Task: estimate the TASK result for interstitial O near the interface of amorphous La2O3 on amorphous SiO2 (4.8 Å into the amorphous SiO2 from interface 2, bonded to 1 O + 1 Si at charge 0, bonded to 2 Si at charge -2) (remark: one site in one model; a metastable level in HSE06; the same calculation in HSE06 missed its lab check).
Answer: Fermi level above the amorphous La$_2$O$_3$ VBM at which charge states 0 and -1 have equal formation energy 0.97 eV

Q: What does DFT-HSE06 give for O vacancy with added N near the amorphous La$_2$O$_3$/amorphous HfO$_2$ interface (distance from interface 1 into the amorphous HfO$_2$: 0.5 Å) (remark: one site in one model; a metastable level; includes a wider rearrangement of the stack; this method missed its lab check)?
A: The Fermi level above the amorphous La$_2$O$_3$ VBM at which charge states +3 and +2 have equal formation energy is 2.39 eV, the Fermi level above the amorphous La$_2$O$_3$ VBM at which charge states +2 and +1 have equal formation energy is 1.19 eV and the Fermi level above the amorphous La$_2$O$_3$ VBM at which charge states +1 and 0 have equal formation energy is 2.18 eV.